DFT results

Q: What does PBEsol give for WCo₆Al₅ (Cmmm, no. 65) (spins ferromagnetic)?
A: The theoretical E_gap is 0.0 eV.

Task: estimate the HSE06 result for Cu₂ZnSnSe₂Te₂ (C2, no. 5) (+2.25% uniaxial strain along [001], other dimensions held).
Answer: theoretical E_gap 0.5 eV